DFT results

diamond cubic elemental silicon, S–F complex ($\mathrm{S_{Si}}$–$\mathrm{F_{i}}$), charge 0, spin 1/2, about Cs symmetry, nucleus: F with 1 Si at 1.62 Å, part of the defect, 3.24 Å from the atom with the most spin
functional: hybrid DFT (HSE06)
remark: probably depends on the cell's size; sensitive to the k-mesh; rough, as it's sensitive to the k-mesh; in a test radical the isotropic part was over 25% off the all-electron value
smallest-magnitude ¹⁹F HFC tensor principal component: 34.0 MHz
principal value of A(¹⁹F) with the second-largest magnitude: 34.6 MHz
largest-magnitude principal value of the ¹⁹F hyperfine tensor: 42.7 MHz
core-polarization contribution to the isotropic ¹⁹F hyperfine constant: 0.20 MHz